* OH adsorbed on Ru/Si-terminated CsCl-type RuSi(110) precovered with 12.3 Si per nm², 0.97 nm² cell: rev-vdW-DF2 closest O(ads)–Si(surf) contact 1.85 angstrom, internal O-H bond length of the adsorbate 0.98 angstrom
* atomic O adsorbed on Si-terminated MnP-type RhSi(011) (axes b < a < c) precovered with 15.2 Si per nm², slab area 1.58 × 10⁻¹⁴ cm² per cell: rev-vdW-DF2 closest O(ads)–Si(surf) contact 1.70 angstrom